a-HfO2 on a-InGaZn4O7, O atom (bonded to 3 Zn at 1.91 to 2.21 Å and 1 In at 2.17 Å; 3.7 Å from the defect's centre; 2.8 Å into the amorphous InGaZn4O7 from the interface) at an O vacancy with added 2 H (charge +2; 1.4 Å into the amorphous InGaZn4O7 from the interface) in a stack by r2SCAN ΔSCF on HSE06 geometries (remark: atoms' shifts narrowly missed their lab check; one small model of the interface; includes a wider rearrangement of the stack; atoms move off their sites) -> O 1s core-electron binding energy shift (ΔCEBE), zeroed at the interior average of the amorphous InGaZn4O7 film without the defect -0.36 eV
Ga-terminated GaAs(001) capped with Al2O3, O atom (bonded to 1 Al at 1.78 Å and 2 Ga at 1.87 to 2.08 Å; 2.1 Å from the defect's centre; 0.4 Å into the amorphous Al2O3 from the interface) at a Ga dangling bond (backed by two As and one O) (charge -1; 0.1 Å into the GaAs from the interface) in a stack by PBEsol ΔSCF on HSE06 geometries (remark: atoms' shifts narrowly missed their lab check; one small model of the interface) -> O 1s core-electron binding energy shift (ΔCEBE), zeroed at the interior average of the amorphous Al2O3 film without the defect -1.96 eV, initial-state contribution to the O 1s core-level shift relative to the mean line position inside defect-free amorphous Al2O3 -0.67 eV, final-state shift ΔEFS(O 1s) vs. the mean line inside a-Al2O3 without the defect -1.29 eV
hexagonal lanthana, complex of Sr replacing La and Y replacing La, charge -1, atom: O with 1 Y at 2.22 Å, 2 La at 2.33 to 2.42 Å and 1 Sr at 2.45 Å, 2.2 Å from the defect by PBEsol ΔSCF on r2SCAN geometries (remark: such values missed their lab check) -> ΔEB(O 1s) relative to the same site in the perfect lattice -0.26 eV, O 1s core-level binding energy shift relative to the average over O sites in the perfect crystal -0.13 eV
bare monoclinic ZrO2(-111), O atom (bonded to Mo) of intact adsorbed MoOCl4, coverage 0.75 per nm² by HSE06 ΔSCF on r2SCAN+rVV10 geometries (remark: not checked against measurements; partly dissociated, with a bond stretched by over 18%) -> ΔBE(O 1s) vs. O bonded to Mo in MoOCl4(g) -2.44 eV
bare GaN(10-10), O atom (bonded to C) of intact adsorbed CoCp(CO)2, coverage 1.01 per nm² by r2SCAN ΔSCF on r2SCAN+rVV10 geometries (remark: not checked against measurements) -> core-level O 1s binding-energy shift (relative to O bonded to C in gaseous CoCp(CO)2) -0.73 eV, initial-state part of the O 1s shift (relative to O bonded to C in gaseous CoCp(CO)2) 0.94 eV, final-state (screening) part of the O 1s shift (relative to O bonded to C in gaseous CoCp(CO)2) -1.67 eV
amorphous In-Ga-Zn oxide (In:Ga:Zn = 1:4:1), O atom (neighbours Ga at 1.84 Å (which has 4 O), Zn at 1.99 Å (4 O), In at 2.11 Å (6 O); 2.58 Å from the defect) at an O vacancy (charge 0; the missing O was bonded to 2 Ga and 1 Zn; nearest metals Ga at 1.5 Å, Ga at 1.6 Å, Zn at 2.2 Å, Zn at 3.6 Å and Zn at 3.6 Å) by r2SCAN ΔSCF (remark: not checked against measurements; a learned potential made the glass) -> O 1s core-level shift (CLS) from the mean O binding energy in the pristine film -0.32 eV
amorphous gallium zinc oxide with an atomic Ga:Zn ratio of 1:5, O atom (neighbours Ga at 1.79 Å (which has 4 O), Ga at 1.83 Å (4 O), Zn at 2.12 Å (5 O)), non-defective cell, melt-quench realization 5 by HSE06 ΔSCF on r2SCAN geometries (remark: not checked against measurements; a learned potential made the glass) -> O 1s core-level shift (CLS) from the mean O binding energy in the pristine film 0.33 eV
amorphous indium gallium oxide with an atomic In:Ga ratio of 3:1, O atom (neighbours In at 2.14 Å (which has 4 O), In at 2.21 Å (6 O), In at 2.27 Å (5 O), In at 2.27 Å (6 O); 2.16 Å from the defect) at an O vacancy (charge +2; the missing O was bonded to 3 In and 1 Ga; nearest metals In at 2.1 Å, In at 2.2 Å, In at 2.6 Å, Ga at 2.6 Å and In at 3.6 Å) by HSE06 ΔSCF on r2SCAN geometries (remark: not checked against measurements; a learned potential made the glass; without the cell's charged background, about 0.2 eV higher per unit of positive charge) -> O 1s core-level shift (CLS) from the mean O binding energy in the pristine film 0.60 eV
chlorine-passivated Si0.5Ge0.5(100)-2×1 surface (one Cl on each dimer atom), O atom (bonded to 2 Si of the surface) of adsorbed atomic O, coverage = 0.82/nm2 by r2SCAN ΔSCF on r2SCAN+rVV10 geometries (remark: not checked against measurements; one random arrangement of the alloy; a bond of the surface opens) -> O 1s chemical shift referenced to the oxygen atom bonded to 2 H in the free H2O molecule -2.73 eV, initial-state contribution to the oxygen 1s chemical shift from oxygen with 2 bonded hydrogen neighbours in H2O vapour 1.59 eV, O 1s BE shift due to final-state effects, referenced to O with 2 bonded H neighbors in H2O vapor -4.32 eV
amorphous In-Ga-Zn oxide (In:Ga:Zn = 3:1:1), O atom (of a hydroxyl; neighbours In at 2.27 Å (which has 5 O), In at 2.28 Å (5 O), In at 2.29 Å (6 O); H at 0.967 Å; 0.97 Å from the defect) at interstitial H (charge +1; as a hydroxyl; nearest metals In at 2.5 Å, Ga at 2.6 Å, In at 2.7 Å, In at 2.7 Å and In at 2.7 Å) by LAK ΔSCF on r2SCAN geometries (remark: a learned potential made the glass; without the cell's charged background, about 0.2 eV higher per unit of positive charge) -> O 1s core-level shift (CLS) from the mean O binding energy in the pristine film 1.98 eV
a-In–Ga–Zn–O with cation ratio In:Ga:Zn = 1:2:1, O atom (neighbours Ga at 1.86 Å (which has 5 O), Ga at 1.90 Å (4 O), Zn at 2.03 Å (5 O); 2.73 Å from the defect) at interstitial H (charge -1; as H on metal; nearest metals Ga at 1.6 Å, Ga at 1.8 Å, Ga at 2.8 Å, In at 3.0 Å and Ga at 3.2 Å) by HSE06 ΔSCF on r2SCAN geometries (remark: not checked against measurements; a learned potential made the glass; usually not the lowest form at this charge; without the cell's charged background, about 0.2 eV higher per unit of positive charge) -> O 1s core-level shift (CLS) from the mean O binding energy in the pristine film -0.60 eV
amorphous gallium zinc oxide with an atomic Ga:Zn ratio of 2:1, O atom (neighbours Ga at 1.87 Å (which has 3 O), Ga at 1.88 Å (5 O), Ga at 1.98 Å (5 O); 3.06 Å from the defect) at an O vacancy (charge 0; the missing O was bonded to 3 Ga; nearest metals Ga at 1.4 Å, Ga at 1.6 Å, Ga at 2.0 Å, Zn at 3.4 Å and Ga at 3.5 Å) by LAK ΔSCF on r2SCAN geometries (remark: not checked against measurements; a learned potential made the glass) -> O 1s core-level shift (CLS) from the mean O binding energy in the pristine film -0.52 eV
SiO2/GaN stack with interfaces on the polar GaN faces, O atom (bonded to 1 Si at 1.60 Å and 1 Ga at 1.80 Å with an angle of 118°; 5.2 Å from the defect's centre; 1.1 Å into the amorphous SiO2 from the interface at the Ga face (0001) of GaN) at an O vacancy with added H (charge -1; 0.9 Å into the amorphous SiO2 from the interface at the Ga face (0001) of GaN) in a stack by PBEsol ΔSCF on HSE06 geometries (remark: atoms' shifts narrowly missed their lab check; one small model of the interface; atoms move off their sites) -> O 1s binding energy shift with respect to the same atom without the defect -0.30 eV, ΔEB^initial(O 1s) vs. the same atom without the defect -0.32 eV, O 1s chemical shift due to final-state effects, relative to the same atom in the defect-free system 0.02 eV
clean Y2O3(111) (bixbyite, space group Ia-3), O atom (in C5HF6O2; bonded to C, and to Y of the surface) of reacted hexafluoroacetylacetone (enol) (split into C5HF6O2 (on Y) and H (on O)), coverage = 0.52/nm2 by HSE06 ΔSCF on r2SCAN+rVV10 geometries (remark: not checked against measurements; other products may be lower; less sure, as electrons probably drifted into a level that the hole pulls down) -> O 1s CLBE shift referenced to the O bonded to C in the free Hhfac molecule -1.54 eV
Si(110), with one H on each top Si atom, O atom (in HO4Ru; bonded to Ru, and to Si of the surface; O-Ru 1.99 Å, O-surface Si 1.63 Å) of reacted RuO4 (split into HO3Ru (with H from the slab, on Si) and O (on Si)), coverage 0.80 per nm² by HSE06 ΔSCF on r2SCAN+rVV10 geometries (remark: not checked against measurements; other products may be lower) -> ΔBE(O 1s) vs. O bonded to Ru in RuO4(g) -5.88 eV
HfO2/SiO2/Si0.5Ge0.5(001) (channel strained to Si), O atom (bonded to 1 Si at 1.66 Å and 1 P at 1.66 Å with an angle of 151°; bonded to the added P; 0.1 Å into the Si0.5Ge0.5 from the Si0.5Ge0.5/SiO2 interface at the channel's upper face) at a Si dangling bond (backed by one Ge, one O and one Si) with P in place of the Si (charge 0; 0.5 Å into the Si0.5Ge0.5 from the Si0.5Ge0.5/SiO2 interface at the channel's upper face) in a stack by PBEsol ΔSCF on HSE06 geometries (remark: atoms' shifts narrowly missed their lab check; one small model of the interface; the alloy is an ordered stand-in) -> O 1s binding energy shift with respect to the same atom without the defect 0.10 eV, ΔEB^initial(O 1s) vs. the same atom without the defect 0.33 eV, O 1s chemical shift due to final-state effects, relative to the same atom in the defect-free system -0.23 eV